Calculated properties

* aqueous conversion of [Y(C2H4NO2)2(H2O)4]⁺ (dodecahedral, singlet, ligand bound by 2 amine N and 2 carboxyl O) to [Y(C2H4NO2)(C2H5NO2)(OH)(H2O)4]⁺ (square antiprismatic, singlet, ligand bound by 1 amine N and 2 carboxyl O, protonated at amine N), balanced by liquid water; ligand, in any protonation state: glycinate: LC-ωPBE-D3(BJ)/SMD//B3LYP-D4 with no outer waters (remark: not checked against measurements) standard free energy change ΔG° at 25 °C 22.5 kJ mol⁻¹
* aqueous conversion of [Ba(C3H2O4)(OH)(H2O)5]⁻ (distorted capped trigonal prismatic, singlet, ligand bound by 1 carboxyl O) to [Ba(C3H2O4)(OH)(H2O)4]⁻ (capped octahedral, singlet, ligand bound by 2 carboxyl O), balanced by liquid water; ligand, in any protonation state: malonate: ωB97M-V/SMD//B3LYP-D4 with no outer waters (remark: not checked against measurements) standard free energy change ΔG° at 25 °C -2.1 kJ mol⁻¹
* aqueous conversion of [Ce(NCS)(H2O)7]²⁺ (dodecahedral, doublet, ligand bound by 1 N) to [Ce(NCS)(H2O)6]²⁺ (capped trigonal prismatic, doublet, ligand bound by 1 N), balanced by liquid water; ligand, in any protonation state: thiocyanate: r²SCAN-D4/SMD//B3LYP-D4 with no outer waters (remark: not checked against measurements; Ce's f orbital was held fixed, which can move it by several kJ/mol) standard free energy change ΔG° at 25 °C 12.4 kJ mol⁻¹
* aqueous conversion of [WO2(C2H3O2)(OH)(H2O)2] (distorted octahedral, singlet, ligand bound by 1 carboxyl O) to [WO2(C2H3O2)(OH)(H2O)] (octahedral, singlet, ligand bound by 2 carboxyl O), balanced by liquid water; ligand, in any protonation state: acetate: PBE0-D3(BJ)/SMD//B3LYP-D4 with no outer waters (remark: not checked against measurements) standard free energy change ΔG° at 25 °C -2.3 kJ mol⁻¹
* the aqueous conversion of [Ti(SO4)2(H2O)4] (pentagonal bipyramidal, singlet, ligand bound by 3 sulfuryl O) to [Ti(HSO4)(SO4)(OH)(H2O)3] (octahedral, singlet, ligand bound by 2 sulfuryl O, protonated at sulfuryl O), balanced by liquid water; ligand, in any protonation state: sulfate: ωB97M-V/SMD//B3LYP-D4 with no outer waters (remark: not checked against measurements) standard free energy change ΔG° at 25 °C -16.0 kJ mol⁻¹
* aqueous conversion of [Sc(C4H3O6)(H2O)4] (distorted capped trigonal prismatic, singlet, ligand bound by 1 alcohol O and 2 carboxyl O, protonated at alcohol O) to [Sc(C4H4O6)(OH)(H2O)3] (octahedral, singlet, ligand bound by 2 carboxyl O, protonated at alcohol O ×2), balanced by liquid water; ligand, in any protonation state: L-tartrate: LC-ωPBE-D3(BJ)/SMD//B3LYP-D4 with no outer waters (remark: not checked against measurements) standard free energy change ΔG° at 25 °C 16.2 kJ mol⁻¹
* aqueous conversion of [VF2(OH)(H2O)3] (octahedral, triplet) to [VF2(OH)(H2O)2] (trigonal bipyramidal, triplet), balanced by liquid water: r²SCAN-D4/SMD//B3LYP-D4 with no outer waters (remark: not checked against measurements) standard free energy change ΔG° at 25 °C 5.5 kJ mol⁻¹
* aqueous conversion of [Y(C2O4)2(H2O)4]⁻ (dodecahedral, singlet, ligand bound by 4 carboxyl O) to [Y(C2O4)2(H2O)3]⁻ (pentagonal bipyramidal, singlet, ligand bound by 4 carboxyl O), balanced by liquid water; ligand, in any protonation state: oxalate: LC-ωPBE-D3(BJ)/SMD//B3LYP-D4 with no outer waters (remark: not checked against measurements) standard free energy change ΔG° at 25 °C 1.2 kJ mol⁻¹
* aqueous conversion of [Pb(C2O4)(OH)(H2O)]⁻ (distorted seesaw, singlet, ligand bound by 2 carboxyl O) to [Pb(C2O4)(OH)]⁻ (trigonal pyramidal, singlet, ligand bound by 2 carboxyl O), balanced by liquid water; ligand, in any protonation state: oxalate: LC-ωPBE-D3(BJ)/SMD//B3LYP-D4 with no outer waters (remark: not checked against measurements) standard free energy change ΔG° at 25 °C -11.8 kJ mol⁻¹
* the aqueous conversion of [TeO(HO2)(OH)2]⁻ (seesaw, singlet, ligand bound by 1 O, protonated at O) to [TeO2(HO2)]⁻ (trigonal pyramidal, singlet, ligand bound by 1 O, protonated at O), balanced by liquid water; ligand, in any protonation state: peroxide: LC-ωPBE-D3(BJ)/SMD//B3LYP-D4 with no outer waters (remark: not checked against measurements) standard free energy change ΔG° at 25 °C 7.9 kJ mol⁻¹
* aqueous conversion of [As(C2O4)2(OH)2]⁻ (octahedral, singlet, ligand bound by 4 carboxyl O) to [As(C2HO4)(C2O4)(OH)3]⁻ (octahedral, singlet, ligand bound by 3 carboxyl O, protonated at carboxyl O), balanced by liquid water; ligand, in any protonation state: oxalate: PBE0-D3(BJ)/SMD//B3LYP-D4 with no outer waters (remark: not checked against measurements) standard free energy change ΔG° at 25 °C 31.6 kJ mol⁻¹
* the aqueous conversion of [CuI2(H2O)]⁻ (distorted trigonal planar, singlet) to [CuI2(H2O)2]⁻ (tetrahedral, singlet), balanced by liquid water: PBE0-D3(BJ)/SMD//B3LYP-D4 with no outer waters (remark: not checked against measurements) standard free energy change ΔG° at 25 °C 15.5 kJ mol⁻¹
* the aqueous conversion of [Ce(C2O4)3(H2O)2]³⁻ (distorted dodecahedral, doublet, ligand bound by 6 carboxyl O) to [Ce(C2O4)3(H2O)3]³⁻ (capped square antiprismatic, doublet, ligand bound by 6 carboxyl O), balanced by liquid water; ligand, in any protonation state: oxalate: LC-ωPBE-D3(BJ)/SMD//B3LYP-D4 with no outer waters (remark: not checked against measurements) standard free energy change ΔG° at 25 °C 22.2 kJ mol⁻¹
* aqueous conversion of [Zr(C9H6NO)(OH)(H2O)4]²⁺ (distorted pentagonal bipyramidal, singlet, ligand bound by 1 phenolic O and 1 ring N) to [Zr(C9H7NO)(OH)2(H2O)3]²⁺ (octahedral, singlet, ligand bound by 1 phenolic O, protonated at ring N), balanced by liquid water; ligand, in any protonation state: 8-hydroxyquinolinate: PBE0-D3(BJ)/SMD//B3LYP-D4 with no outer waters (remark: not checked against measurements) standard free energy change ΔG° at 25 °C -6.8 kJ mol⁻¹
* aqueous conversion of [LaCl2(OH)(H2O)4] (distorted pentagonal bipyramidal, singlet) to [LaCl2(OH)(H2O)5] (dodecahedral, singlet), balanced by liquid water: ωB97M-V/SMD//B3LYP-D4 with no outer waters (remark: not checked against measurements) standard free energy change ΔG° at 25 °C 6.7 kJ mol⁻¹
* aqueous conversion of [Hf(C7H5O2)(OH)3(H2O)2] (distorted pentagonal bipyramidal, singlet, ligand bound by 2 carboxyl O) to [Hf(C7H5O2)(OH)3(H2O)] (octahedral, singlet, ligand bound by 2 carboxyl O), balanced by liquid water; ligand, in any protonation state: benzoate: PBE0-D3(BJ)/SMD//B3LYP-D4 with no outer waters (remark: not checked against measurements) standard free energy change ΔG° at 25 °C -12.4 kJ mol⁻¹
* aqueous conversion of [MoO3(C6H5O3)(H2O)]⁻ (distorted octahedral, singlet, ligand bound by 1 carbonyl O and 1 phenolic O) to [MoO3(C6H5O3)]⁻ (trigonal bipyramidal, singlet, ligand bound by 1 carbonyl O and 1 phenolic O), balanced by liquid water; ligand, in any protonation state: maltolate: ωB97M-V/SMD//B3LYP-D4 with no outer waters (remark: not checked against measurements) standard free energy change ΔG° at 25 °C -10.6 kJ mol⁻¹
* aqueous conversion of [Y(C2H6O7P2)(H2O)7]⁺ (capped square antiprismatic, singlet, ligand bound by 2 phosphoryl O, protonated at alcohol O and phosphoryl O ×2) to [Y(C2H6O7P2)(H2O)6]⁺ (square antiprismatic, singlet, ligand bound by 2 phosphoryl O, protonated at alcohol O and phosphoryl O ×2), balanced by liquid water; ligand, in any protonation state: 1-hydroxyethane-1,1-diphosphonate: PBE0-D3(BJ)/SMD//B3LYP-D4 with no outer waters (remark: not checked against measurements) standard free energy change ΔG° at 25 °C -17.0 kJ mol⁻¹
* the aqueous conversion of [Ge(C6H4O2)2(OH)(H2O)]⁻ (octahedral, singlet, ligand bound by 4 phenolic O) to [Ge(C6H4O2)2(OH)]⁻ (trigonal bipyramidal, singlet, ligand bound by 4 phenolic O), balanced by liquid water; ligand, in any protonation state: catecholate: ωB97M-V/SMD//B3LYP-D4 with no outer waters (remark: not checked against measurements) standard free energy change ΔG° at 25 °C -20.2 kJ mol⁻¹
* aqueous conversion of [WO2(C6H4NO2)(OH)2]⁻ (octahedral, singlet, ligand bound by 1 carboxyl O and 1 ring N) to [WO3(C6H4NO2)(H2O)]⁻ (octahedral, singlet, ligand bound by 1 carboxyl O and 1 ring N), balanced by liquid water; ligand, in any protonation state: picolinate: ωB97M-V/SMD//B3LYP-D4 with 12 explicit outer waters and a learned potential's vibrations (remark: not checked against measurements; unsure by about 10 kJ/mol) standard free energy change ΔG° at 25 °C 9.0 kJ mol⁻¹
* aqueous conversion of [Fe(C4H4O6)(OH)(H2O)3]⁻ (distorted trigonal bipyramidal, quintet, ligand bound by 1 carboxyl O, protonated at alcohol O ×2) to [Fe(C4H4O6)(OH)(H2O)2]⁻ (octahedral, quintet, ligand bound by 2 alcohol OH and 1 carboxyl O, protonated at coordinated alcohol O ×2), balanced by liquid water; ligand, in any protonation state: L-tartrate: LC-ωPBE-D3(BJ)/SMD//B3LYP-D4 with no outer waters (remark: not checked against measurements) standard free energy change ΔG° at 25 °C -3.7 kJ mol⁻¹
* the aqueous conversion of [Au(C2HO4)(H2O)3]²⁺ (square planar, singlet, ligand bound by 1 carboxyl O, protonated at carboxyl O) to [Au(C2HO4)(H2O)2]²⁺ (square planar, singlet, ligand bound by 2 carboxyl O, protonated at carboxyl O), balanced by liquid water; ligand, in any protonation state: oxalate: PBE0-D3(BJ)/SMD//B3LYP-D4 with no outer waters (remark: not checked against measurements) standard free energy change ΔG° at 25 °C -4.2 kJ mol⁻¹
* aqueous conversion of [Cu(C5H8NO2)(H2O)4]⁺ (octahedral, doublet, ligand bound by 1 amine N and 1 carboxyl O) to [Cu(C5H8NO2)(H2O)3]⁺ (square pyramidal, doublet, ligand bound by 1 amine N and 1 carboxyl O), balanced by liquid water; ligand, in any protonation state: L-prolinate: PBE0-D3(BJ)/SMD//B3LYP-D4 with no outer waters (remark: not checked against measurements) standard free energy change ΔG° at 25 °C -4.3 kJ mol⁻¹
* aqueous conversion of [Pb(C6H4O7)(H2O)]²⁻ (distorted seesaw, singlet, ligand bound by 1 alcohol O and 2 carboxyl O) to [Pb(C6H5O7)(OH)(H2O)]²⁻ (square pyramidal, singlet, ligand bound by 1 alcohol OH and 2 carboxyl O, protonated at coordinated alcohol O), balanced by liquid water; ligand, in any protonation state: citrate: PBE0-D3(BJ)/SMD//B3LYP-D4 with no outer waters (remark: not checked against measurements) standard free energy change ΔG° at 25 °C 20.0 kJ mol⁻¹
* aqueous conversion of [La(C2H5O7P2)(H2O)5] (distorted dodecahedral, singlet, ligand bound by 3 phosphoryl O, protonated at alcohol O and phosphoryl O) to [La(C2H5O7P2)(H2O)6] (dodecahedral, singlet, ligand bound by 2 phosphoryl O, protonated at alcohol O and phosphoryl O), balanced by liquid water; ligand, in any protonation state: 1-hydroxyethane-1,1-diphosphonate: LC-ωPBE-D3(BJ)/SMD//B3LYP-D4 with no outer waters (remark: not checked against measurements) standard free energy change ΔG° at 25 °C 14.5 kJ mol⁻¹
* the aqueous conversion of [Mn(C3H4N2)2(H2O)5]²⁺ (pentagonal bipyramidal, sextet, ligand bound by 2 ring N, protonated at ring N ×2) to [Mn(C3H4N2)2(H2O)4]²⁺ (octahedral, sextet, ligand bound by 2 ring N, protonated at ring N ×2), balanced by liquid water; ligand, in any protonation state: pyrazole: ωB97M-V/SMD//B3LYP-D4 with no outer waters (remark: not checked against measurements) standard free energy change ΔG° at 25 °C -21.0 kJ mol⁻¹
* aqueous conversion of [WO2(C2H4O2)(OH)(H2O)]⁻ (octahedral, singlet, ligand bound by 2 alcohol O) to [WO2(C2H4O2)(OH)]⁻ (trigonal bipyramidal, singlet, ligand bound by 2 alcohol O), balanced by liquid water; ligand, in any protonation state: ethylene glycol: ωB97M-V/SMD//B3LYP-D4 with 12 explicit outer waters and a learned potential's vibrations (remark: not checked against measurements; unsure by about 10 kJ/mol) standard free energy change ΔG° at 25 °C 13.0 kJ mol⁻¹
* the aqueous conversion of [La(C3H2O4)2(H2O)7]⁻ (tricapped trigonal prismatic, singlet, ligand bound by 2 carboxyl O) to [La(C3H2O4)2(H2O)4]⁻ (dodecahedral, singlet, ligand bound by 4 carboxyl O), balanced by liquid water; ligand, in any protonation state: malonate: LC-ωPBE-D3(BJ)/SMD//B3LYP-D4 with no outer waters (remark: not checked against measurements) standard free energy change ΔG° at 25 °C -26.0 kJ mol⁻¹
* aqueous conversion of [Sn(C3H4N2)2(H2O)3]²⁺ (roughly square pyramidal, singlet, ligand bound by 2 ring N, protonated at ring N ×2) to [Sn(C3H4N2)2(H2O)]²⁺ (trigonal pyramidal, singlet, ligand bound by 2 ring N, protonated at ring N ×2), balanced by liquid water; ligand, in any protonation state: pyrazole: r²SCAN-D4/SMD//B3LYP-D4 with no outer waters (remark: not checked against measurements) standard free energy change ΔG° at 25 °C 4.0 kJ mol⁻¹
* aqueous conversion of [As(C4H2O6)(OH)3]²⁻ (octahedral, singlet, ligand bound by 2 alcohol O and 1 carboxyl O) to [As(C4H3O6)(OH)4]²⁻ (octahedral, singlet, ligand bound by 1 alcohol O and 1 carboxyl O, protonated at alcohol O), balanced by liquid water; ligand, in any protonation state: L-tartrate: PBE0-D3(BJ)/SMD//B3LYP-D4 with no outer waters (remark: not checked against measurements) standard free energy change ΔG° at 25 °C 2.3 kJ mol⁻¹
* the aqueous conversion of [Cu(C2H3O2)3(H2O)2]⁻ (square pyramidal, doublet, ligand bound by 3 carboxyl O) to [Cu(C2H3O2)3(H2O)3]⁻ (octahedral, doublet, ligand bound by 3 carboxyl O), balanced by liquid water; ligand, in any protonation state: acetate: ωB97M-V/SMD//B3LYP-D4 with 12 explicit outer waters and a learned potential's vibrations (remark: not checked against measurements; unsure by about 10 kJ/mol) standard free energy change ΔG° at 25 °C 10.0 kJ mol⁻¹
* aqueous conversion of [Ag(C3H2O4)2]³⁻ (linear, singlet, ligand bound by 2 carboxyl O) to [Ag(C3H2O4)2]³⁻ (T-shaped, singlet, ligand bound by 3 carboxyl O), ligand, in any protonation state: malonate: r²SCAN-D4/SMD//B3LYP-D4 with no outer waters (remark: not checked against measurements) standard free energy change ΔG° at 25 °C 1.7 kJ mol⁻¹